Q: What does r2SCAN-D4//ωB97X-D3(BJ) give for gaseous BH2(NEt2) (name: (diethylamino)borane) (remark: this method's mean absolute error is over its lab check's limit)?
A: The vertical ionization potential is 9.09 eV.

Q: What does r2SCAN-D4//ωB97X-D3(BJ) give for gaseous GeOF2 (name: difluorooxogermanium) (remark: this method's mean absolute error is over its lab check's limit)?
A: The vertical ionization potential is 11.83 eV.

Task: estimate the ωB97M-V//ωB97X-D3(BJ) result for gaseous GeCl3(Me-amd) (name: trichloro(N,N'-dimethylacetamidinato)germane) (remark: not checked against measurements).
Answer: vertical ionization potential 8.80 eV, adiabatic IE 8.33 eV, adiabatic EA 1.22 eV and vertical photodetachment energy of the anion 2.90 eV

Task: estimate the B2GP-PLYP-D3(BJ)//ωB97X-D3(BJ) result for gaseous BFBr2 (name: dibromofluoroborane).
Answer: vertical ionization potential 10.93 eV and adiabatic IE 10.67 eV